Simulation summary

Calculations on the reaction Ir(CH2CHCHCH2)(Cp)* + H* → Ir(CH2CHCHCH2)* + CpH* on Ir(211) with optB88-vdW//rev-vdW-DF2 (remark: the same calculation in rev-vdW-DF2 missed its lab check; the barrier may be far too high, as the path may not begin at the reactant's lowest pose; DFT didn't follow the whole path) yield an activation energy E$_a$ (reference: reactants adsorbed separately) of 2.30 eV.
With RPBE//rev-vdW-DF2, we obtain for the reaction Ru(EtCp)(dmpd)* + O* → Ru(EtCp)* + CH3C(CH2)CHC(CH3)CH2O* on Ru(0001) (dmpd: 2,4-dimethylpentadienyl) (remark: an adsorbed state has a lower form, perhaps behind a barrier; the path may rise further; a lower path, on which other bonds change too, may exist; only an estimate, as no saddle converged) an activation energy E$_a$ (reference: reactants adsorbed separately) of 1.51 eV.
Calculations on the conversion of adsorbed (CH$_3$)$_3$CNH$_2$ and adsorbed oxygen into adsorbed (CH$_3$)$_3$CNH and adsorbed OH on Mo(110) with optB88-vdW//rev-vdW-DF2 (remark: the same calculation in rev-vdW-DF2 missed its lab check; a lower minimum lies just before the saddle) yield an activation energy E$_a$ (reference: reactants adsorbed separately) of 0.92 eV.
With RPBE//rev-vdW-DF2, we obtain for the reaction RhCl(CO)2* + Si* → Rh(CO)2* + SiCl* on Rh(111) precovered with 9.9 Si per nm² (1.01 nm² cell) (remark: a pose with a barely broken bond is lower; an adsorbed state may be short-lived; it may split as it lands; the surface itself rearranges; the path may rise further; only an estimate, as no saddle converged; the top lies below the separated reactants or products) an activation energy E$_a$ (reference: reactants adsorbed separately) of -0.35 eV.
Calculations on the reaction between adsorbed SiH$_4$ and one chlorine adatom yielding surface-bound SiH$_3$ and HCl on the Si-terminated (011) face of PtSi (axes chosen so that b < a < c) with optB88-vdW//rev-vdW-DF2 (remark: the same calculation in rev-vdW-DF2 missed its lab check; a lower path, on which other bonds change too, may exist) yield an activation energy E$_a$ (reference: reactants adsorbed separately) of 1.54 eV.
With rev-vdW-DF2, we obtain for Ti(CH$_3$)$_2$Cl$_2$* + H* → Ti(CH$_3$)Cl$_2$* + CH$_4$* on Al-terminated Al$_3$Ti(110) (remark: this method missed its lab check) an activation energy E$_a$ (reference: reactants adsorbed separately) of 0.97 eV.
With rev-vdW-DF2, we obtain for the reaction TiCl4* + SiCl3* → TiCl3* + SiCl4* on Si-terminated C49-TiSi2(021) (axes a < c < b) (remark: this method missed its lab check; the path may rise further; only an estimate, as no saddle converged; further bonds break past the saddle) an activation energy E$_a$ (reference: reactants adsorbed separately) of 0.02 eV.